Simulation summary

ScTiWC3 (P3m1) by r2SCAN meta-GGA => magnetic moment 0.0 μB per atom
GaAlP2 (R3m, rhombohedral) by r2SCAN meta-GGA => G-modulus 54 GPa, Young's modulus 136 GPa
PdO2 (palladium dioxide) (P-3m1, trigonal) by rev-vdW-DF2 => magnetic moment 0.0 μB per atom
TcGa2Sn (P42/mnm, tetragonal) by r2SCAN+rVV10 => D_calc 7.61 g cm⁻³, energy relative to competing phases 70 meV atom⁻¹, cohesive energy (E_coh) 4.18 eV per atom
Rb3Ca2VMo2O12 (Cc, monoclinic) by r2SCAN meta-GGA => magnetic moment 0.0 μB per atom
Sr3Pd2Cu (P-3m1, trigonal), (10-10) slab by r2SCAN meta-GGA => vacuum work function 2.3 eV
Hf4AsN4Br2 (R-3m), gap: HSE06, wavelength: 248, period: 100, width: 30, height: 150 by r2SCAN+rVV10, with independent particles => film refractive index at 248 nm 2.90, extinction coefficient k of the film at 248 nm 1.54
TaO(PO4) (Cc) by r2SCAN meta-GGA => maximum thickness-mode coupling k_t² for longitudinal bulk acoustic waves 32.0 %, largest d33 over all crystal orientations 56.6 pC/N, maximum longitudinal piezoelectric stress coefficient 11.62 C/m², largest thin-film transverse piezoelectric coefficient e31,f 6.27 C/m², piezoelectric voltage coefficient g33 along the direction of its maximum 32.7 mV m/N, maximum energy harvesting figure of merit e31,f²/ε 30.0 GPa
Si2TeS (Cc, monoclinic), temperature: 300 by r2SCAN+rVV10 => largest eigenvalue of κ_lat (r2SCAN, phonon BTE, T = 300 K) 6.02 W/mK, average LTC at room temperature excluding isotope scattering, from r2SCAN Boltzmann transport calculations 4.01 W/mK, r2SCAN BTE 4ph share of heat-carrying phonon scattering at room temperature 10.8 %, Λ at κ_cum/κL = 0.5 (r2SCAN phonon BTE, 300 K) 14.5 nm, lattice contribution to the thermal conductivity along a at room temperature (Boltzmann transport, r2SCAN functional) 6.02 W/mK, b-axis κl at room temperature obtained by solving the BTE with the r²SCAN functional 5.13 W/mK
L10 PdZn (P4/mmm), (211) surface by r2SCAN meta-GGA => surface energy γ 1.6 J m-2
AgO (silver(II) oxide) (C2/c, monoclinic), (11-1) slab by DFT (PBEsol) => surface energy γ 0.8 J m-2
TaZn2Al (P4/mmm, tetragonal) by r2SCAN meta-GGA => theoretical energy gap 0.0 eV